OsNO2F6 (#65), under 6 GPa; optB88-vdW (remark: doubtful: differences from other cells or methods may come from unequal k-meshes, smearings or other settings); highest spin magnetic moment among all atomic sites: 2.154 μ_B
SrNi2F6 (#162); HSE; highest spin magnetic moment among all atomic sites: 1.799 μ_B